Calculated properties

clean α-Al2O3(1-102) surface, ordered monolayer of the thiol C10H5F17S (R-SH → RS* + H*, R = 1H,1H,2H,2H-perfluorodecyl, H* on a surface anion), surface density 2.05 molecules per nm², 1 in each cell
functional: r2SCAN+rVV10 on rev-vdW-DF2 geometries
remark: this kind of calculation missed its lab check; such changes were mostly too negative
Φ_coated − Φ_uncoated (step in E_vac at zero band bending): 0.06 eV